formula, symmetry, functional, result
ScMg2Al intermetallic, No. 47, r2SCAN, mean atoms-in-molecules (AIM) charge on Sc 1.19 e; mean atoms-in-molecules (AIM) charge on Mg 0.75 e; mean atoms-in-molecules (AIM) charge on Al -2.69 e
CaAl2Br8, C2/m, r2SCAN+rVV10, NN Al–Br separation 2.26 angstrom; NN Ca–Br separation 2.90 angstrom